First-principles data

* trigonal GaInSeTe [P3m1], N-on-Se substitution (next to 3 In), 1 in 8: LDA (remark: doubtful: it includes the strain energy of another functional's geometry) ΔE_sub 2.3 eV
* CdCl2-type I2Ni [R-3m], neutral missing I atom, 24-atom cell: vdW-DF-cx total magnetic moment per cell 1 Bohr magnetons, max. atomic spin moment m_s 1.204 Bohr magnetons
* orthorhombic LaMg2Ni [Cmcm], (001) surface plane, 4.1 Å film: r²SCAN density of states N(E) averaged over approximately E_F ± 0.2 eV 0.866 states/eV per atom
* Al6Te2SSe3, sheet: PBEsol (remark: doubtful) ionization potential 5.7 eV
* CaNi2Si [P63/mmc], (10-10) surface, 10.3 Å film: PBEsol WF 3.6 eV
* hexagonal KPZn [P6_3/mmc], In-on-Zn substitution, under -1% of biaxial strain in the (0001) plane, 1 in 8: PBE+U (remark: doubtful: the moment doesn't fit the electron count, so bands are partly filled on this k-mesh) total magnetic moment per cell 0.693 Bohr magnetons, max. atomic spin moment m_s 0.103 Bohr magnetons
* MnP-type GeNi, (100) surface plane, 5.4 Å film: r²SCAN density of states N(E) averaged over approximately E_F ± 0.2 eV 0.622 states/eV per atom
* Sn3SeS2O3, sheet: HSE03 (remark: doubtful: it includes the strain energy of another functional's geometry) E_mix (reference: Sn3Se4S2 and Sn3S2O4 sheets of the same type) 48.92 meV per atom
* GeSi5 [P3m1]: PBE enthalpy of formation 0.0 eV per atom
* hexagonal ordered W0.5Mo0.5N [P6_3/mmc], (11-20) surface plane, 5.6 Å film: PET-OMat-S (machine-learned potential) E_surf 1.8 J m⁻²
* trigonal C3GePb3Sn [P3m1], (11-20) surface plane, 7.9 Å film: r2SCAN+rVV10 (remark: doubtful: it includes the strain energy of another functional's geometry) E_surf 1.0 J m⁻²
* hexagonal ClHPb [P6_3/mmc], neutral missing H atom, 24-atom cell, from the pure elements: r²SCAN (remark: doubtful: it includes the strain energy of another functional's geometry) formation energy -0.2 eV